Computed values

hydroxylated wurtzite ZnO(0001), with 5.6 bridging OH per nm², O atom (in C3H7O; bonded to C, and to Zn of the surface; accepting 2 H bonds from O) of reacted iPrOH (split into C3H7O (on Zn) and H (on O)), coverage 0.92 per nm²
functional: r²SCAN ΔSCF on r²SCAN+rVV10 geometries
remark: the slab has an unscreened polarization field; other products may be lower
final-state relaxation term in BE(O 1s) − BE(substrate O 1s): 0.91 eV